Computed values

We ran r2SCAN meta-GGA on MoSeTe (space group No. 156) (P3m1-ordered, unlike-pair fraction 7%) (remark: doubtful: it includes the strain energy of another functional's geometry) and found that its relative energy vs. P6̄m2 ordering is -1.661 meV/atom. When WSSe (space group P-3m1) is calculated with GFN1-xTB (tight binding), the relative energy vs. P6̄m2 ordering is 20.91 meV/atom.